At the GGA-PBE level, W2Al2BiSb [Amm2] shows a volume of 18.1 Å³/atom. According to GGA-PBE, the (110) surface of NbP (niobium phosphide) [I41md] (d_slab = 8.2 Å) (remark: doubtful: it includes the strain energy of another functional's geometry) has a surface energy of 2.18 J/m2. At the revPBE level, LiNbO3 (LN) [C2/m] shows an energy of formation of -2.48 eV/atom. Experimentally, LiNbO3 (R3c) has a formation enthalpy of -1338 kJ/mol. At the GGA-PBEsol level, CdZnSeTe [R3m] shows a volume of 27.9 Å³/atom.